First-principles data

Compound, Space group, Theory, Mean atomic volume [Å³/atom]
SiGe9, I-4m2, AM05, 23